Task: estimate the PBEsol on HSE06 geometries result for a hydrogen interstitial defect adjacent to hafnium-site silicon in monoclinic HfO₂ (space group P2₁/c, no. 14) (charge 0, spin 1/2, about C1 symmetry, nucleus: H with 1 O at 1.00 Å, part of the defect, 1.9 Å from the atom with the most spin) (remark: this charge is never the stable one).
Answer: isotropic ¹H hyperfine coupling a 21.9 MHz, axial ¹H hyperfine coupling b (A∥ = a + 2b) 33.6 MHz and net spin on the atom (in its Voronoi cell) 0.219 electrons

Q: What does PBE0-D3(BJ) give for the gas-phase reaction [GaBr]2 → 2 GaBr?
A: The dissociation enthalpy at 298 K is 67.6 kJ/mol and the reaction entropy at 298 K and 1 bar is 127 J/(mol K).

Task: estimate the RPBE result for Ta-doped Σ19 (116)[1-10] symmetric tilt grain boundary in bcc Mo (solute coverage of one atom per 0.61 nm²) (remark: the same calculation in r2SCAN missed its lab check).
Answer: segregation energy from a substitutional site in bulk Mo (negative if bound) (most stable site) -0.20 eV

Q: What does ωB97X-D3(BJ) give for the transition state of the gas-phase reaction HN(CH3)2 + SiF(OSiH3)3 → HF + Si(OSiH3)3(N(CH3)2) (singlet path; second reactant: a molecular model of a fluoride; surface modeled: silica)?
A: The H-N distance (breaking bond) is 1.10 Å, the H-N Mayer bond order (breaking bond) is 0.71, the Si-F distance (breaking bond) is 2.57 Å, the Si-F Mayer bond order (breaking bond) is 0.17, the H-F distance (forming bond) is 1.40 Å and the H-F Mayer bond order (forming bond) is 0.27.

Q: What does rev-vdW-DF2 give for the reaction Ir(EtCp)(cod)* + O* → Ir(EtCp)* + cyclo[CH(O)CH2CH2CHCHCH2CH2CH]* on Ir(111) (cod: 1,5-cyclooctadiene) (remark: this method missed its lab check; the path may rise further; only an estimate, as no saddle converged)?
A: The activation barrier from the separately adsorbed reactants is 0.31 eV.

Task: estimate the rev-vdW-DF2//r2SCAN+rVV10 result for the reaction [C8H17S]* + HfCp(NMe2)3 → NMe2* + [C8H17S]Hf(C5H5)(NMe2)2 (HfCp(NMe2)3 = (cyclopentadienyl)tris(dimethylamido)hafnium) at a full inhibitor layer of 1-octanethiol (bound by OctSH → C8H17S* + ½ H2; 6.1 per nm²), less one molecule per cell, on bare Cu(111) (1.48 nm² cell) (remark: not checked against measurements; a lower path may exist; from a constrained structure, not a true saddle).
Answer: transition-state energy (relative to the separated reactants) 6.30 eV and activation barrier (from the adsorbed state) 6.80 eV

Task: estimate the ωB97M-V without VV10//ωB97X-D3(BJ) result for gaseous CoCp(OH2) (name: aqua(cyclopentadienyl)cobalt).
Answer: dipole moment 5.24 D

Task: estimate the PBE0-D3(BJ) on r2SCAN+rVV10 geometries result for the reaction Si-N + HF → Si-F + H-N of one molecule with one Si-N bond in amorphous SiBCN network in which 8% of the atoms are hydrogen (simulation cell Si₂₈B₂₄N₅₄C₈H₁₀) (at a typical 1.78 Å bond making Si–N–Si angles of 111° and 122°, target Si bonded to 4 N, leaving N to 3 Si) (remark: the glass is a bond-switching model; this glass's gap and easiest reactions may be those of defects).
Answer: theoretical gap of the cell at Γ (before the molecule comes) 4.30 eV, theoretical gap of the cell at Γ (with the molecule beside it, before it reacts) 4.37 eV, theoretical gap of the cell at Γ (at the transition state) 4.32 eV and theoretical gap of the cell at Γ (in the product) 4.29 eV

Task: estimate the DFT (r2SCAN) result for zirconium-site antimony in Pb₂ZrTiO₆ (space group R3m, no. 160) (remark: this charge state isn't settled).
Answer: Bader charge of the Sb atom (defect charge -1) 2.07 e

Q: What does scalar-relativistic CCSD(T) give for the F + Au system (two neutral atoms in free space) (lowest-lying state found, central collision (b = 0), energy in the centre-of-mass frame) (remark: not checked against measurements)?
A: The distance of closest approach (at 1 eV) is 1.519 Å, the distance of closest approach (at 3 eV) is 1.458 Å, the distance of closest approach (at 10 eV) is 1.332 Å, the distance of closest approach (at 30 eV) is 1.164 Å, the distance of closest approach (at 100 eV) is 0.937 Å and the distance of closest approach (at 300 eV) is 0.721 Å.

Q: What does ωB97M-V//ωB97X-D3(BJ) give for the gas-phase dissociation GeMe(OMe)3⁻ → GeMe(OMe)2⁻ + OCH3 (remark: not checked against measurements; the ion is at best metastable)?
A: The dissociation energy at 0 K is 1.47 eV.

Task: estimate the DFT (PBEsol) result for the band of the antisymmetric W-O stretch of O bonded to three W (the lower in wavenumber of 2 such; 8 modes per cell) on W(110), with half a layer of O in threefold hollows (2×1) (A_cell = 1.1 nm²) (remark: not checked against measurements).
Answer: infrared intensity (per cell, field normal to the surface) 4.8 km/mol

Q: What does PBEsol on r2SCAN+rVV10 geometries give for anatase TiO2 with 1 Bi for Ti and 1 interstitial H in 8 formula units (lowest arrangement found, stress-free, space group P1, the ideal anatase cell's axes a ≤ b) (remark: not checked against measurements)?
A: The mean Born effective charge of Ti along a is 5.96 e, the mean Born effective charge of Ti along b is 6.29 e, the mean Born effective charge of Ti along c is 5.54 e, the mean Born effective charge of Bi along a is 4.30 e, the mean Born effective charge of Bi along b is 4.73 e and the mean Born effective charge of Bi along c is 4.95 e.

Task: estimate the DFT (LDA) result for wurtzite AlN with Zn on 6.25% of the cation sites and compensating vacancies on 2.08% of the N sites (stress-free, one quasi-random Al45Zn3N47 cell, single domain) (remark: not checked against measurements).
Answer: piezoelectric constant e33 1.70 C/m², piezoelectric constant e31 -0.61 C/m², piezoelectric constant e15 -0.36 C/m² and piezoelectric constant e31,f of a clamped film -1.16 C/m²

Task: estimate the ωB97X-D3(BJ) result for gaseous CHClBr⁺ (singlet, cation of: bromochloromethyl radical).
Answer: harmonic wavenumber (mode 1 of 6 in ascending order) 292 cm-1, harmonic wavenumber (mode 2 of 6 in ascending order) 770 cm-1, harmonic wavenumber (mode 3 of 6 in ascending order) 888 cm-1, harmonic wavenumber (mode 4 of 6 in ascending order) 1049 cm-1, harmonic wavenumber (mode 5 of 6 in ascending order) 1319 cm-1 and harmonic wavenumber (mode 6 of 6 in ascending order) 3184 cm-1

Task: estimate the RPBE result for the Zr adatom on Al/Zr-terminated L12 Zr3Al(111) (ideal cut) (remark: not checked against measurements; may include the magnetism of the slab's underside; uses lower magnetic states in which it wasn't relaxed).
Answer: effective formation energy (against the bulk, stoichiometric crystal at 300 °C) 1.00 eV

Task: estimate the rev-vdW-DF2 result for tin incorporated at one Si lattice site 4.4 Å beneath the Si-terminated (112) surface of WSi₂ (tetragonal) (remark: this method missed its lab check on pure metals).
Answer: substitution energy (Sn taken from solid α-Sn, Si returned to solid Si) 2.00 eV

Task: estimate the DD-PBE0 on HSE06 geometries result for silicon-site aluminum in zircon-type HfSiO₄ (charge 0, spin 1/2, about Cs symmetry, nucleus: Hf with 8 O at 2.05 to 2.29 Å, 2.2 Å from the atom with the most spin) (remark: a lower, rearranged state exists).
Answer: net spin on the atom (in its Voronoi cell) -0.009 electrons

Task: estimate the ωB97M-V//ωB97X-D3(BJ) result for the gas-phase ion-pair formation e⁻ + Se(NH2)(OiPr) → Se(OiPr)⁺ + NH2⁻ + e⁻ (remark: not checked against measurements).
Answer: thermochemical threshold energy at 0 K 10.27 eV

Task: estimate the r2SCAN+rVV10 result for the reaction HBr(g) → Br(surface) + 1/2 H2(g) on TiN(100) + 5.6 Br/nm² (adsorbed on the bare surface) (A = 0.71 nm² per surface cell) (remark: not checked against measurements).
Answer: mean reaction energy (from zero up to this coverage) -1.75 eV

Task: estimate the HISS result for the O-site Cl dopant in a-InGaZnO₄ (oxygen position formerly bound to gallium (1.83 Å) and indium (2.11, 2.18, 2.27 Å), electron chemical potential at the CBM, atomic references ½Cl₂ and ½O₂) (remark: a learned potential made the glass; not checked against measurements; one site in one model; a lower form of another sort isn't counted).
Answer: formation energy (charge +1) 3.60 eV

Task: estimate the DFT (r2SCAN) result for a regular O atom near the interface of amorphous Al2O3 on amorphous InGaZnO4 (6.4 Å into the amorphous InGaZnO4 from interface 1, total charge +1, reaction: among the atoms of O-H, a step that breaks In-O, Zn-O and O-H and forms Zn-O and O-H) (remark: one path at one site in one model; not checked against measurements).
Answer: reaction energy (final less initial state) 0.33 eV

Task: estimate the r2SCAN-D4//ωB97X-D3(BJ) result for the Ru(NH₂) + NH₂ dissociation channel of the isolated Ru(NH₂)₂ molecule (remark: not checked against measurements; a ground state's spin is unsure).
Answer: bond dissociation energy at 0 K 3.20 eV

Q: What does harmonic transition-state theory on RPBE//rev-vdW-DF2 give for dissociation of adsorbed cyclo[C(CH(CH₃)₂)CHCHC(CH₃)(O)CHCH] into cyclo[C(C(CH₃)₂)CHCHC(CH₃)(O)CHCH]* and H* on Ru(10-11)?
A: The log10 of the forward rate constant in s⁻¹ (200 °C) is 8.8, the log10 of the forward rate constant in s⁻¹ (300 °C) is 9.4, the log10 of the forward rate constant in s⁻¹ (400 °C) is 9.9 and the log10 of the backward rate constant in s⁻¹ (300 °C, per site at unit coverages) is 8.0.